Computed values

Formula, Space group, Case, Method, Remark, Result
NaBaCoH6, F-43m, -, LC-ωPBE, -, calculated direct band gap 9.702 eV
CrV2MoO6, R3, -0.8% biaxial strain in the (0001) plane, DFT (r2SCAN), doubtful, calculated Eg 0.0 eV
YScCu2Te4, P2/m, -, mBJ, -, calculated direct band gap 0.899 eV
Co3Pd, P-6m2, -, DFT-PBEsol, -, atomic orbital magnetic moment (most magnetic element) 0.087 μB
Ag2CdSiSe2Te2, Cm, -, hybrid DFT (HSE06), -, formation energy -0.4 eV per atom
VNi3Si2, P-6m2, -, DFT-PBEsol, -, formation energy -0.3 eV per atom
C2I4O2Pt2, C2/c, under biaxial strain of -0.75% in the (001) plane, r2SCAN+D3(BJ), -, mean atomic volume 29 Å³ per atom
SnSi5N8, I-4, -, DFT-PBEsol, -, vt (polycrystal) 5.221 km s⁻¹; θD^el 793.5 K
Ti4CN, Cmmm, -, MACE-MPA-0 (machine-learned potential), -, mean atomic volume 13 Å³ per atom
Ga4BP5, I-4m2, -, LAK, -, mean atomic volume 19 Å³ per atom
Hg3Bi2S2Cl8, C2/m, -, rev-vdW-DF2, doubtful, directionally averaged hole effective mass (harmonic mean) 3.281 mₑ
Al4InGaP4As2, Cm, uniaxial strain ε = +1.5% along [001], DFT-PBEsol, -, mean atomic volume 22 Å³ per atom
Y2Au3Si, Pmm2, -, MACE-MPA-0 (machine-learned potential), -, arithmetic mean of the Voigt and Reuss shear moduli 30.66 GPa; Young's modulus E in the Hill approximation 82.97 GPa; Poisson's ratio (Hill) 0.353; longitudinal sound velocity vl (polycrystalline) 3.615 km s⁻¹; vt (polycrystal) 1.722 km s⁻¹; θD^el 207.9 K
Ag3BiSe4, Fmm2, -, SOGGA, -, DOS near EF (about ±0.4 eV) 0.584 states/eV per atom
Ta2Co6B, Fm-3m, spin-paired calculation, WC, doubtful: it includes the strain energy of another functional's geometry, energy relative to the ferromagnetically initialized state 0.33 meV per Co atom
Ti2CoCuAl4, R-3m, under biaxial strain of +0.5% in the (11-20) plane, SevenNet-l3i5 (machine-learned potential), -, mean atomic volume 14 Å³ per atom
GdZrSb, I4/mmm, -, LDA (VWN), -, DOS near EF (about ±0.2 eV) 1.080 states/eV per atom; near-EF spin polarization -30.36 %; max. atomic spin moment ms 7.064 μB
MgAl2GeO6, P-3m1, under biaxial strain of -1.6% in the (0001) plane, r2SCAN+D3(BJ), -, strain energy Es 7.940 meV atom⁻¹; mean in-plane normal stress in the tension-positive convention -7.504 GPa
MgSn4Se5, I4/m, -, MACE-MPA-0 (machine-learned potential), -, arithmetic mean of the Voigt and Reuss shear moduli 17.49 GPa; Young's modulus E in the Hill approximation 45.82 GPa; elastic stiffness c11 80.00 GPa; elastic stiffness c12 18.64 GPa; elastic stiffness c13 16.29 GPa; elastic stiffness c33 99.84 GPa
ordered Mg0.5Zn0.5O, P3m1, uniaxial strain ε = +3% along [11-20], LDA+U, doubtful, directionally averaged hole effective mass (harmonic mean) 0.835 mₑ
CoNi12Ag3, P4/mmm, -, PET-OMat-S (machine-learned potential), -, mean atomic volume 12 Å³ per atom
Hf5ZrSe3, R3, -, rVV10, -, mean atomic volume 22 Å³ per atom
Al6N5P, R3, -, DFT (r2SCAN), -, mean atomic volume 12 Å³ per atom
Mg2Sc2Ti, I4/mmm, -, OFR2, -, formation energy 0.0 eV per atom